{"compound": "a-InGaO (In:Ga = 1:5)", "system": "H atom (neighbours Ga at 1.66 Å (which has 4 O), Ga at 2.07 Å (5 O); nearest O at 2.46 and 2.68 Å) at an O vacancy holding two H (charge 0; as two H on metals; the missing O was bonded to 3 Ga; nearest metals Ga at 2.0 Å, Ga at 2.1 Å, Ga at 2.5 Å, Ga at 3.4 Å and In at 3.5 Å)", "method": "HSE06 on r2SCAN geometries", "remark": "such values missed their lab check, which had only other elements; a learned potential made the glass", "quadrupolar coupling C_Q(²H) [MHz]": 0.050, "EFG asymmetry parameter η": 0.50}
{"compound": "a-InGaO (In:Ga = 2:1)", "system": "H atom (of a hydroxyl; nearest O at 0.986 and 1.98 Å; its O has In at 2.15 Å (which has 5 O), In at 2.20 Å (6 O), In at 2.25 Å (6 O)) at interstitial H (charge +1; as a hydroxyl; nearest metals In at 2.5 Å, In at 2.7 Å, Ga at 2.7 Å, In at 2.7 Å and In at 2.9 Å)", "method": "LAK on r2SCAN geometries", "remark": "such values missed their lab check, which had only other elements; a learned potential made the glass", "quadrupolar coupling C_Q(²H) [MHz]": 0.229, "EFG asymmetry parameter η": 0.06}